With HSEsol, we obtain for a 2D slab of Ga6SeTe5 (space group Cm, No. 8) (2 layers thick) a theoretical minimum direct energy gap of 1.900 eV.

Calculations on Ga_Co× in BaCoGa4 (space group Pmma, No. 51) (supercell size: 24 atoms) with PBEsol+DMFT yield a largest paramagnetic-state d-shell local moment at long times of 0.100 Bohr magnetons and a maximum short-time (τ = 0) d-shell moment of 1.367 Bohr magnetons.